First-principles data

| Crystal | Space group | Case | Functional | Remark | Result | measured |
|---|---|---|---|---|---|---|
| L1₂-ordered AgPd₃ | - | (111) surface, 6.8 Å film | DFT (PBEsol) | - | electron work function 5.26 eV | - |
| ScBiSe3 | R3m | Ti substituting for Sc, 14.3% Ti | rVV10 | - | calculated max. energy gap near EF 0.764 eV; calculated highest occupied to lowest unoccupied eigenvalue gap 0.000 eV | - |
| MoHfO₄ | Cmmm | (100) surface, 13.4 Å film | DFT (PBEsol) | - | magnetic moment 0.33 μB/atom | - |
| SnSi5C4Ge2 | Pm | - | HISS+SOC | - | DOS within ~0.4 eV of EF 0.124 states/eV per atom | - |
| RuGa2 | Fddd | Re substituting for Ru, 1 in 16 | r2SCAN meta-GGA | - | a-axis length 4.721 angstrom; b 8.193 angstrom; cell length c 8.707 angstrom; mean dopant-site bond length (CN = 10) 2.662 angstrom; change in average atomic volume 0.252 % | - |
| La₂GeI₂ | - | free-standing 2D crystal | DFT (PBEsol) | - | electron affinity 4.51 eV | - |
| Sr₇Ba₂ | P-3m1 | - | DFT (PBEsol) | without LO-TO splitting | ω_max(Γ) 99 cm⁻¹ | - |
| A15 V3Sn | Pm-3n | Rh substituting for Sn, 1 in 8 | r2SCAN meta-GGA | - | DOS within ~0.4 eV of EF 1.163 states/eV per atom | - |
| Mg2Y2Cu | Ibam | (110) surface, 11.5 Å film | WC | doubtful: it includes the strain energy of another functional's geometry | specific surface energy 0.95 J m⁻² | - |
| Nb | P6₃/mmc | (10-10) surface, 9.4 Å film | HSE06 hybrid DFT | - | electron work function 3.90 eV | Nb (bcc, Im-3m): work function 4.3 eV (polycrystal, mean of published values) |
| CdPbOCl₂ | P2₁/c | (010) surface, 18.1 Å film | DFT (PBEsol) | - | IP 6.92 eV | - |
| MoKPO₅Cl | P4/nmm | (100) surface, 12.9 Å film | DFT-LDA | - | largest local magnetic moment (spin contribution) 0.786 μ_B | - |